Simulation summary

Crystal  Case  Functional  Remark  Result
V_O with added N near the a-SiO2/a-InGaZnO4 interface  within non-crystalline InGaZnO4, 1.3 Å from interface no. 1  HSE06  one site in one model; the passivant doesn't stay bonded at the defect; this method missed its lab check  14N isotropic hyperfine interaction at the main spin-bearing atom, charge state +3 31.5 MHz
twofold-coordinated N with a dangling bond (bonded to two Si) near the Si4O5N2/Si(001) interface  within non-crystalline Si4O5N2, 4.5 Å from interface no. 2  HSE06  one site in one model; this method missed its lab check  14N isotropic hyperfine interaction at the main spin-bearing atom, charge state 0 23.9 MHz
O-vacancy defect with NH added, near the a-Al2O3/a-InGa3Zn2O8 heterointerface  within non-crystalline Al2O3, 0.7 Å from interface no. 1  HSE06  one site in one model; this method missed its lab check  14N isotropic hyperfine interaction at the main spin-bearing atom, charge state +1 28.4 MHz
near-interface N_O plus H in an a-HfO2/a-InGaZn4O7 stack  within non-crystalline InGaZn4O7, 6.7 Å from interface no. 1  HSE06  one site in one model; the passivant doesn't stay bonded at the defect; its depth differs with its charge; this method missed its lab check  14N isotropic hyperfine interaction at the main spin-bearing atom, charge state +4 19.4 MHz
N DB with two Si back bonds and one Ga back bond near the Si3N4/Al0.25Ga0.75N interfaces on the polar faces  1.4 Å into the amorphous Si3N4 from interface 1, the metal face, (0001), of Al0.25Ga0.75N against Si3N4  HSE06  one site in one model; this method missed its lab check  14N isotropic hyperfine interaction at the main spin-bearing atom, charge state 0 34.4 MHz
O-vacancy defect with NH added, near the a-Al2O3/a-InGaZnO4 heterointerface  within non-crystalline Al2O3, 0.4 Å from interface no. 2  HSE06  one site in one model; the passivant doesn't stay bonded at the defect; this method missed its lab check  14N isotropic hyperfine interaction at the main spin-bearing atom, charge state +1 20.1 MHz
near-interface N dangling bond back-bonded to three Al atoms in Al2O3/Al0.25Ga0.75N(0001)  1.3 Å inside Al0.25Ga0.75N from interface 2, Al2O3/Al0.25Ga0.75N on the (000-1) N face  HSE06  one site in one model; this method missed its lab check  14N isotropic hyperfine interaction at the main spin-bearing atom, charge state +1 12.6 MHz
N on O's site with added H near the interface of amorphous HfO2 on amorphous InGa3Zn2O8  6.4 Å into the amorphous InGa3Zn2O8 from interface 1  HSE06  one site in one model; the passivant doesn't stay bonded at the defect; its depth differs with its charge; this method missed its lab check  14N isotropic hyperfine interaction at the main spin-bearing atom, charge state +1 32.5 MHz
O-vacancy defect with NH added, near the a-HfO2/a-In2O3 heterointerface  within non-crystalline In2O3, 2.4 Å from interface no. 1  HSE06  one site in one model; the passivant doesn't stay bonded at the defect; this method missed its lab check  14N isotropic hyperfine interaction at the main spin-bearing atom, charge state +4 19.5 MHz
V_O with added N near the a-Al2O3/a-InGaZn4O7 interface  within non-crystalline Al2O3, 0.7 Å from interface no. 1  HSE06  one site in one model; this method missed its lab check  14N isotropic hyperfine interaction at the main spin-bearing atom, charge state 0 26.0 MHz
Ga vacancy near the interface of Al2O3 on GaN(0001)  depth 4.2 Å in GaN, interface 2 = N-polar (000-1) GaN meeting Al2O3, 4 N nearest neighbours  HSE06  one site in one model; this method missed its lab check  14N isotropic hyperfine interaction at the main spin-bearing atom, charge state -1 18.7 MHz
an O vacancy with added NH near the interface of amorphous Al2O3 on amorphous In3GaZn2O8  0.4 Å into the amorphous In3GaZn2O8 from interface 1  HSE06  one site in one model; this method missed its lab check  14N isotropic hyperfine interaction at the main spin-bearing atom, charge state +3 33.1 MHz